First-principles data

titanium dioxide-II, ε_[001] = +1%, uniaxial by Buckingham (force field) → E$_{strained}$ − E$_{unstrained}$ 0.850 meV per atom, longitudinal stress in uniaxial tension (+) or compression (−) 2.722 GPa